Simulation summary

When LaGaGe (No. 9) is calculated with DFT (r2SCAN), the E_f is -0.85 eV per atom. When PbNp2O8 (No. 12) is calculated with DFT (r2SCAN), the m_e* (5° from [100]) is 19 m_e and the electron effective mass m_e* along the b direction is 20 m_e. When Sc5Sn2Si2 (No. 64) is calculated with DFT (r2SCAN), the real part of the dielectric function at 633 nm is 3.8 and the Im(ε) at 633 nm is 15. When SrIrPdGe2 (No. 119) is calculated with DFT (r2SCAN), the E_f is -0.68 eV per atom. We ran r2SCAN+U+rVV10 on TiCl3 (No. 15) and found that its density of states effective mass of holes is 8.6 m_e, its hole effective density of states (Nv) at 300 K is 6.3e+20 cm^-3 and its energy separation to the next valence band of the same spin is 0.00 eV. When RbMnBi (No. 129) is calculated with r2SCAN+rVV10, the n-type DOS effective mass is 0.14 m_e, the conduction band effective density of states N_c at 300 K is 1.3e+18 cm^-3, the spacing of the two lowest conduction bands in the spin channel of the CBM is 0.35 eV, the valence-band hole effective mass is 0.70 m_e, the density of states effective mass of holes is 2.4 m_e and the hole effective density of states (Nv) at 300 K is 9.3e+19 cm^-3. When the 119Sn Mössbauer spectrum of La2PdPt4Sn3 (P-4m2) is calculated with DFT (r2SCAN), the site-averaged isomer shift δ_IS (CaSnO3 or SnO2 reference) is 1.60 mm/s. When Sc5NS4 (No. 139) is calculated with DFT (r2SCAN), the C_abs/V of a small sphere in water (400–700 nm) is 39 μm²/μm³ and the C_abs/V of a small sphere in water (700–1350 nm) is 5.4 μm²/μm³. We ran r2SCAN shifted to the HSE06 gap on Pb2Ac2O7 (No. 227) and found that its refractive index extrapolated to infinite wavelength is 2.20, its electronic contribution to the dielectric constant is 4.82, its RI at 589 nm is 2.35, its direct absorption edge (α = 1 μm⁻¹) is 2.39 eV, its theoretical blueshift of the absorption onset from the bandgap is 0.63 eV and its direct absorption edge (α = 10 μm⁻¹) is 3.15 eV. When Ni3Co3S8 (No. 166) is calculated with DFT (r2SCAN), the mean Bader atomic volume of nickel is 9.3 Å³, the mean Bader atomic volume of cobalt is 11.2 Å³ and the mean Bader atomic volume of sulfur is 18.9 Å³. We ran DFT (r2SCAN) on Pt5TlAs (No. 123) and found that its compression modulus is 201 GPa. We ran r2SCAN+rVV10 shifted to the HSE06 gap on FrTlO (No. 12) and found that its theoretical blueshift of the absorption onset from the bandgap is 0.40 eV, its direct absorption edge (α = 10 μm⁻¹) is 3.14 eV, its direct contribution to the absorption coefficient at 589 nm is 0.00 per μm and its ideal solar cell efficiency η (thickness L = 0.5 μm, direct absorption) is 11.9 %. When Ti6FeZn2 (No. 189) is calculated with DFT (r2SCAN), the intraband plasma frequency is 2.33 eV, the r.m.s. Fermi speed is 1.63 ×10⁵ m/s, the figure of merit ρ_0λ is 17.8 ×10⁻¹⁶ Ω m², the minimum plasma energy ħω_p is 1.33 eV, the maximum Drude plasma frequency is 3.57 eV and the ρλ product along the best axis is 8.90 ×10⁻¹⁶ Ω m². We ran DFT (r2SCAN) on YNi3Si2 (No. 194) and found that its Y 4d orbital occupancy per atom is 2.2, its occupied Y 4d band centre relative to E_F is -2.49 eV, its Ni 3d orbital occupancy per atom is 8.9, its occupied Ni 3d band centre relative to E_F is -2.28 eV, its Si 3p orbital occupancy per atom is 3.1 and its occupied Si 3p band centre relative to E_F is -3.79 eV. When CsNi(CO3)2 (No. 15) is calculated with r2SCAN+U, the nearest-neighbour bond length d(C–O) is 1.27 Å, the nearest-neighbour bond length d(Ni–O) is 1.98 Å and the nearest-neighbour bond length d(Cs–O) is 2.95 Å. We ran hybrid DFT (HSE06) on CaHgP2O7 (P-1) and found that its theoretical band gap is 4.00 eV. We ran DFT (r2SCAN) on SrAl8 (No. 139) and found that its ħω_p (intraband, unscreened) is 6.59 eV, its smallest principal Drude plasma energy ħω_p is 6.36 eV, its lowest plasmon frequency is 14.09 eV, its plasmonic figure of merit −ε′/ε″ at 633 nm is 0.88, its solar absorptance α_s (opaque) is 19 % and its T_vis of a 10 nm film is 10 %. We ran DFT (r2SCAN) on CaLaZn4 (No. 44) and found that its interband part of Im ε(ω) at a photon energy of 0.5 eV is 77, its interband part of Im ε(ω) at a photon energy of 0.75 eV is 58, its interband part of Im ε(ω) at a photon energy of 1 eV is 37, its interband part of Im ε(ω) at a photon energy of 1.25 eV is 32, its interband part of Im ε(ω) at a photon energy of 1.5 eV is 33 and its interband part of Im ε(ω) at a photon energy of 2 eV is 16. We ran r2SCAN+rVV10 on IO3 (No. 2) and found that its m_e* is 0.71 m_e. When Ba4MgSn3O12 (No. 229) is calculated with DFT (r2SCAN), the Ba 5p orbital occupancy per atom is 5.9, the occupied Ba 5p band centre relative to E_F is -10.25 eV, the Sn 5s orbital occupancy per atom is 0.6, the occupied Sn 5s band centre relative to E_F is -6.39 eV, the Sn 5p orbital occupancy per atom is 0.9 and the occupied Sn 5p band centre relative to E_F is -3.67 eV. When LaSc2Au4Zn (No. 166) is calculated with DFT (r2SCAN), the intraband plasma frequency is 3.33 eV, the r.m.s. Fermi speed is 3.93 ×10⁵ m/s, the figure of merit ρ_0λ is 18.7 ×10⁻¹⁶ Ω m², the minimum plasma energy ħω_p is 3.19 eV, the maximum Drude plasma frequency is 3.59 eV and the ρλ product along the best axis is 17.0 ×10⁻¹⁶ Ω m². When PtCuAg2 (Pmm2) is calculated with DFT (r2SCAN), the intraband plasma frequency is 6.23 eV, the r.m.s. Fermi speed is 8.83 ×10⁵ m/s, the figure of merit ρ_0λ is 11.7 ×10⁻¹⁶ Ω m², the minimum plasma energy ħω_p is 5.68 eV, the maximum Drude plasma frequency is 6.63 eV and the ρλ product along the best axis is 9.46 ×10⁻¹⁶ Ω m². When Mg2Co3Si (No. 166) is calculated with DFT (r2SCAN), the maximum ρλ over the transport axes is 17.0 ×10⁻¹⁶ Ω m². When CsMoSbO6 (No. 46) is calculated with r2SCAN+SOC, the SOC-induced valence-band spin splitting is 0.00 meV, the conduction-band spin splitting is 30 meV and the spin-splitting coefficient α for conduction electrons is 0.22 eV Å.